CdZnSSe (R3m, No. 160) by PBE -> average volume per atom 24.7 Å3/atom